DFT results

[r2SCAN] CaCoO2 [Fd-3m, no. 227]: magnetic moment per atom = 0.75 μ_B/atom